We ran vdW-DF3-opt2 on Zn4MgS4Se (Imm2, no. 44) and found that its electron effective mass m* is 0.16 m_0.
When FeHfBa2O6 (Fm-3m, no. 225) is calculated with DFT-PBEsol, the total magnetic moment per atom is 0.20 μB per atom.
We ran PET-OMat-S (machine-learned potential) on Ge3Si3C4 (Imm2, no. 44) and found that its heat of formation is 0.33 eV/atom.
We ran N12-SX on SbP3Se6 (P21/m, no. 11) and found that its calculated Eg is 0.61 eV.
We ran DFT (LDA) on a sheet of MgCl2 (biaxially strained in plane by -0.5%) (remark: without LO-TO splitting) and found that its highest phonon wavenumber at q = 0 (without LO–TO splitting) is 411 cm^-1.
We ran DFT-PBEsol on GaBSb2 (P-4m2, no. 115) and found that its G_Hill is 43.88 GPa, its VRH-averaged elastic modulus E is 109.5 GPa, its elastic constant C11 is 132.7 GPa, its elastic constant C12 is 29.55 GPa, its elastic constant C13 is 50.03 GPa and its elastic constant C33 is 126.6 GPa.
We ran DFT-r2SCAN on ZrNb2Ba3O9 (P-3m1, no. 164) and found that its crystallographic density Dx is 6.526 g/cm³, its mean nearest-neighbour (NN) spacing is 2.223 Å, its a-axis length is 5.847 Å, its length of lattice vector c is 7.158 Å and its Zr-site bond length averaged over the 6 nearest neighbours is 2.112 Å.
When ScNiAl2 (Cmcm) (+3.6% uniaxial strain along [100]) is calculated with revTPSS, the volume is 15.8 Å^3/atom.
We ran DFT-PBEsol on InCr2VB4 (Pmmm, no. 47) and found that its softest optical mode frequency at q = 0 (negative if unstable) is 96.88 cm^-1.
We ran DFT (LDA) on In3Cu4 (I4/mmm, no. 139) and found that its calculated Eg is 0.00 eV.
When RuSrO3 (Imma, no. 74) is calculated with BLYP (remark: doubtful: it includes the strain energy of another functional's geometry), the heat of formation is -2.08 eV/atom.
We ran DFT-HSE06 on Cu4IrW (F-43m, no. 216) and found that its DOS near EF (about ±0.2 eV) is 0.439 states/eV per atom.
When Cu5CaAs4 (P-3m1, no. 164) is calculated with PET-MAD-S 1.6 (machine-learned potential), the volume is 17.3 Å^3/atom.
We ran DFT-PBEsol on RhCr (Pm-3m, no. 221) and found that its E − E(Pmma) is 237.3 meV/atom and its Poisson's ratio (Voigt–Reuss–Hill average) is 0.379.
We ran DFT-r2SCAN on SnCdRb2Te4 (I-42m, no. 121) and found that its ΘD (elastic) is 140.6 K.
When PdV4 (Fmmm, no. 69) (pressurized to 12 GPa) is calculated with DFT-r2SCAN, the a-axis length is 3.037 Å, the lattice parameter b is 4.205 Å, the length of lattice vector c is 20.13 Å, the crystallographic density Dx is 8.016 g/cm³, the mean nearest-neighbour (NN) spacing is 2.482 Å and the shortest V nearest-neighbour distance is 2.455 Å.
When CO2 (R-3c, no. 167) (pressurized to 4 GPa) is calculated with PET-OMAD-S+D3(BJ) (machine-learned potential), the softest optical mode frequency at q = 0 (negative if unstable) is 45.95 cm^-1.
When HgVS2 (Pmc21) (spins ferromagnetic) is calculated with optB86b-vdW, the total magnetic moment per atom is 0.14 μB per atom.
When HfTiGe2O8 (I-4) (+1.6% biaxial strain in the (001) plane) is calculated with DFT-PBEsol, the 589 nm reflectivity is 20.17 %, the refractive index n (λ = 589 nm) is 2.631, the optical extinction coefficient at a wavelength of 589 nm is 0.000 and the refractive index n (λ = 193 nm) is 2.005.
When Zr3Ru3Si2Ge (P-62m) (P-62m order with 50% unlike pairs) is calculated with HSE03, the calculated Eg is 0.00 eV.
We ran SG4 on Pb4MgSSe4 (I4/m, no. 87) ((001) in-plane biaxial strain of +0.5%) and found that its electron effective mass m* is 0.19 m_0.
When AlB2 (P6/mmm, no. 191) (+2.4% shear deformation between [11-20] and [1-100]) is calculated with TPSS, the calculated Eg is 0.00 eV.
We ran DFT-PBEsol on Al7Ru2Pt5 (Cmmm, no. 65) and found that its DOS near EF (about ±0.4 eV) is 0.339 states/eV per atom.
We ran CHGNet 0.3.0 (machine-learned potential) on Ga3Al3Rh4Ir2 (Pmmm, no. 47) (uniaxial strain ∥ [100]: +0.8%) and found that its volume is 13.9 Å^3/atom.